Calculated properties

* triclinic selenium disulfide (P1), hole transport: HSE06 with spin–orbit coupling maximum power factor divided by relaxation time at 300 K 11 ×10¹⁰ W/(m K² s), maximum power factor divided by relaxation time at 600 K 25 ×10¹⁰ W/(m K² s), maximum power factor divided by relaxation time at 900 K 39 ×10¹⁰ W/(m K² s)
* cubic cobalt sulfarsenide (P213), n-type carriers: r²SCAN with spin–orbit coupling (remark: The undoped crystal's own electrons and holes change the coefficient by 10 μV/K or more up to 10¹⁹ per cm³ at 900 K, and the second set's often at heavier doping and lower temperature too. Those values hang on the gap, and on giving electrons and holes the same relaxation time. r2SCAN usually makes a gap too narrow. HSE06 gives these bands a gap of 1.72 eV) maximum power factor divided by relaxation time at 300 K 24 ×10¹⁰ W/(m K² s), maximum power factor divided by relaxation time at 600 K 57 ×10¹⁰ W/(m K² s), maximum power factor divided by relaxation time at 900 K 80 ×10¹⁰ W/(m K² s)
* monoclinic AuGeAs (C2), hole transport: r²SCAN with spin–orbit coupling (remark: The undoped crystal's own electrons and holes change the coefficient by 10 μV/K or more up to 10¹⁹ per cm³ at 600 K and up to 10²⁰ at 900 K, and the second set's often at heavier doping and lower temperature too. Those values hang on the gap, and on giving electrons and holes the same relaxation time. r2SCAN usually makes a gap too narrow. HSE06 gives these bands a gap of 0.46 eV) maximum power factor divided by relaxation time at 300 K 16 ×10¹⁰ W/(m K² s), maximum power factor divided by relaxation time at 600 K 53 ×10¹⁰ W/(m K² s), maximum power factor divided by relaxation time at 900 K 96 ×10¹⁰ W/(m K² s)
* h-boron nitride (P63/mmc), n-type carriers: r²SCAN with spin–orbit coupling maximum power factor divided by relaxation time at 300 K 6.4 ×10¹⁰ W/(m K² s), maximum power factor divided by relaxation time at 600 K 19 ×10¹⁰ W/(m K² s), maximum power factor divided by relaxation time at 900 K 41 ×10¹⁰ W/(m K² s)